crystal, space group, case, method, remark, result, measured
SnGe5C2, "P3m1, No. 156", -, rev-vdW-DF2, -, DOS near EF (about ±0.2 eV) 0.240 states/eV per atom, -
Rh2LaAs2, "P4/nmm, No. 129", biaxially strained by -0.75% in the (001) plane, vdW-DF, -, DOS near EF (about ±0.2 eV) 0.782 states/eV per atom; strain energy 0.552 meV per atom; average in-plane stress (σxx + σyy)/2 (tensile > 0) -0.820 GPa, -
Ga2MnSiO6, "P-6m2, No. 187", -, DFT-LDA, -, DOS near EF (about ±0.2 eV) 0.182 states/eV per atom; spin polarisation in the vicinity of the Fermi level -7.06 %; largest single-site spin moment (m_max) 3.123 Bohr magnetons, -
TaSi4C5, "P3m1, No. 156", -, DFT (PBEsol), -, DOS near EF (about ±0.2 eV) 0.230 states/eV per atom, -
WTa, "Pm-3m, No. 221", -, r2SCAN meta-GGA, -, DOS near EF (about ±0.2 eV) 0.727 states/eV per atom; average vF 6.791 10⁵ m/s, -
rock-salt NbC, Fm-3m, on the lattice of NbN, rSCAN, -, DOS near EF (about ±0.2 eV) 0.325 states/eV per atom, -
shandite-type Sn2Ni3S2, -, "biaxially strained by +1% in the (10-10) plane, cell otherwise fixed", rev-vdW-DF2, -, DOS near EF (about ±0.2 eV) 0.514 states/eV per atom, -
PtCuAl4, I422, -, DFT-LDA, doubtful, DOS near EF (about ±0.2 eV) 0.394 states/eV per atom, -
TaN, P-62m, +1.5% biaxial strain in the (10-10) plane, r2SCAN meta-GGA, -, DOS near EF (about ±0.2 eV) 0.090 states/eV per atom; strain energy 10.12 meV per atom; average in-plane stress (σxx + σyy)/2 (tensile > 0) 9.470 GPa, -
L12 PtFe3, -, -, DFT (PBEsol), -, DOS near EF (about ±0.2 eV) 1.151 states/eV per atom; average vF 3.164 10⁵ m/s; spin polarisation in the vicinity of the Fermi level -40.61 %; largest single-site spin moment (m_max) 2.604 Bohr magnetons, "ordered moment 2.7 μB (Cu3Au type, for Fe, 4.2 K, atomically ordered)"
CoPtGeSi, P21, +2.4% uniaxial strain along [100], r2SCAN meta-GGA, -, DOS near EF (about ±0.2 eV) 0.433 states/eV per atom; strain energy 2.545 meV per atom; uniaxial stress σ (positive in tension) 2.574 GPa, -
TaYSe4, "P-6m2, No. 187", -, r²SCAN+D3(BJ), -, DOS near EF (about ±0.2 eV) 1.069 states/eV per atom, -